LaN (space group Cmcm) was studied in r²SCAN (remark: without LO-TO splitting), where its top zone-centre optical mode equals 419 cm^-1.
Within r²SCAN, Dion–Jacobson layered perovskite CsBa2Nb3O10 (remark: without LO-TO splitting) is found to have a top zone-centre optical mode of 951 cm^-1.
AgTaOCl4 (space group C2, no. 5) was studied in r2SCAN+rVV10 (remark: without LO-TO splitting), where its top zone-centre optical mode equals 498 cm^-1.
Within r2SCAN+rVV10, TlNbI6 (space group R-3, no. 148) (remark: without LO-TO splitting) is found to have a top zone-centre optical mode of 156 cm^-1.